Formula	Case	Method	Remark	Result
dissociation of adsorbed HCOOH into adsorbed CHOH and O on Mo(110) with 2.3 preadsorbed Cp ligands per nm²	1.75 nm² cell	rev-vdW-DF2	this method missed its lab check on clean surfaces' barriers; the barrier may be too high, as the path starts above the reactants' lowest state; any barrier to entering the layer is left out	transition-state energy relative to the gas-phase reactant -1.18 eV
MoOCl₄* → MoCl₄* + O* on Mo-precovered, Si-terminated tetragonal MoSi₂(112) (19.4 Mo/nm²)	1.24 nm² cell	optB88-vdW//rev-vdW-DF2	the same calculation in rev-vdW-DF2 missed its lab check on clean surfaces' barriers; the barrier may be far too high, as the path may not begin at the reactant's lowest pose; the surface itself rearranges; the layer rearranges into a lower form than its reference; only an estimate, as no saddle converged	transition-state energy relative to the gas-phase reactant -7.34 eV
breakdown of Zn(C₂H₅)Cl already adsorbed on rhodium (111) into ZnCl* and C₂H₅*	-	optB88-vdW//rev-vdW-DF2	the same calculation in rev-vdW-DF2 missed its lab check; only an estimate, as no saddle converged; a reactant or product has no intact minimum	transition-state energy relative to the gas-phase reactant -1.46 eV
dissociation of adsorbed O₂ into 2 O adatoms on Ru(0001) at a Cp coverage of 1.9 nm⁻²	1.59 nm² cell	RPBE//rev-vdW-DF2	any barrier to entering the layer is left out; the saddle is mainly another motion than the bond's breaking	transition-state energy relative to the gas-phase reactant -1.38 eV
reaction Ir(C2H4)2(acac)* → Ir(CH3C(O)CC(CH3)O)(C2H4)2* + H* on Ir(111)	acac: acetylacetonate	RPBE//rev-vdW-DF2	it probably has a faster way to split	transition-state energy relative to the gas-phase reactant 0.94 eV
SiI₃N(C(CH₃)(NCH₃))(CH₃)* → Me-amd* + SiI₃* on Si-terminated IrSi(011) (b < a < c)	Me-amd: N,N'-dimethylacetamidinate	RPBE//rev-vdW-DF2	the path may rise further; a lower path, on which other bonds change too, may exist; only an estimate, as no saddle converged; further bonds break past the saddle	transition-state energy relative to the gas-phase reactant 1.27 eV
reaction Ru(dmbd)(CO)3* → Ru(CH3C(CH2)C(CH2)CH2)(CO)3* + H* on Al-terminated RuAl(100) precovered with 14.9 Al per nm²	1.61 nm² cell, dmbd: 2,3-dimethylbutadiene	RPBE//rev-vdW-DF2	the layer is metastable; DFT didn't follow the whole path	transition-state energy relative to the gas-phase reactant 2.19 eV; ETS(covered) − ETS(clean), both relative to the gas phase 0.95 eV
reaction TiCpCl3* → Ti(cyclo[CCHCHCHCH])Cl3* + H* on Si-terminated C54-TiSi2(111) precovered with 7.3 CH3 per nm²	1.36 nm² cell	rev-vdW-DF2	this method missed its lab check on clean surfaces' barriers; the surface itself rearranges; counts from the reactant's rearranged layer; the top may be too high, as its layer is in a higher form than the reactant's; may include a further rebuilding of the surface	transition-state energy relative to the gas-phase reactant 1.63 eV; ETS(covered) − ETS(clean), both relative to the gas phase 1.27 eV
reaction AlH3(N(CH3)3)* → AlH2(N(CH3)3)* + H* on Al-terminated θ-CuAl2(001) precovered with 8.2 Cl per nm²	1.46 nm² cell	r2SCAN+rVV10//rev-vdW-DF2	the same calculation in rev-vdW-DF2 missed its lab check on clean surfaces' barriers; the saddle has no imaginary mode on a rigid slab; the surface itself rearranges; the layer rearranges into a higher form than its reference, and a lower one may exist; any barrier to entering the layer is left out	transition-state energy relative to the gas-phase reactant -1.60 eV